DFT results

[r2SCAN+rVV10//rev-vdW-DF2] SiI3OCH3 adsorbed on Si-terminated HfSi(210) (axes b < c < a) (remark: the same calculation in rev-vdW-DF2 missed its lab check; an adsorbate has partly split; some starts fell apart, so it may be short-lived): adsorption energy, with more negative values meaning stronger binding = -2.57 eV, formation energy relative to CH4(g), H2O(g), SiH4(g), HI(g) and H2(g) = -4.36 eV
[r2SCAN+rVV10//rev-vdW-DF2] CoCl2 on the Si-terminated (111) surface of CoSi2 precovered with 6.3 I/nm², in-plane cell area 1.12 nm² (remark: the same calculation in rev-vdW-DF2 missed its lab check on clean surfaces; the layer rearranges into a lower form than its reference): adsorption energy, with more negative values meaning stronger binding = -2.16 eV, adsorption energy difference from the bare surface (positive if weaker) = 0.83 eV
[r2SCAN+rVV10] Ti(OiPr)4 adsorbed on hydroxylated bixbyite In2O3(111), with 3.4 bridging OH per nm², undissociated, 0.56 molecules/nm² (remark: not checked against measurements): E_ad (negative values indicate attraction to the surface) = -2.56 eV
[HSE06-D3//r2SCAN+rVV10] XeF2 on clean monoclinic HfO2(001), undissociated, 0.95 molecules/nm² (remark: not checked against measurements; the surface is metastable, as it has a lower form; at best metastable, as a reacted form is lower in r2SCAN+rVV10): E_ad (negative values indicate attraction to the surface) = -0.86 eV
[RPBE//rev-vdW-DF2] RhCl(CO)2 adsorbed on Al/Rh-terminated RhAl(110) precovered with 5.9 Cl per nm², 1.01 nm² cell (remark: the same calculation in rev-vdW-DF2 missed its lab check on clean surfaces; an adsorbed state may be short-lived): adsorption energy, with more negative values meaning stronger binding = -0.21 eV
[rev-vdW-DF2//r2SCAN+rVV10] GaMe3 adsorbed on a free monolayer of MoSe2, coverage 0.66 per nm², intact (remark: not checked against measurements): E_ad (negative values indicate attraction to the surface) = -0.45 eV
[r2SCAN+rVV10//rev-vdW-DF2] SiH3N(CH3)2 adsorbed on Si-terminated PtSi(011) (axes b < a < c) precovered with 3.8 PF3 per nm², in-plane cell area 1.58 nm² (remark: the same calculation in rev-vdW-DF2 missed its lab check on clean surfaces; the layer rearranges into a lower form than its reference): adsorption energy, with more negative values meaning stronger binding = -1.65 eV, adsorption energy difference from the bare surface (positive if weaker) = -0.02 eV
[r2SCAN+rVV10] SiMe3(NMe2) adsorbed on GaN(0001), with three Cl for every four top Ga atoms, undissociated, 0.95 molecules/nm² (remark: not checked against measurements; the gap nearly closes, so it's sensitive to the cell and method; the slab has an unscreened polarization field): E_ad (negative values indicate attraction to the surface) = -0.49 eV